W3Nb (space group Pm-3m) by DFT-LDA => enthalpy of formation 0.5 eV/atom